YRuIr intermetallic [Imma] by r2SCAN meta-GGA → V/N 17.8 Å^3/atom
SiSn [I-4m2] by PET-MAD-S 1.6 (machine-learned potential) → formation energy per atom 0.48 eV per atom
Zr4RuAu intermetallic [P4/mmm] by DFT (PBEsol) → formation energy per atom -0.43 eV per atom
ScPtCo2 intermetallic [P4/mmm] by DFT (PBEsol) (remark: doubtful: it relaxed to a cell whose proportions differ from the given one's by over 8%) → V/N 13.5 Å^3/atom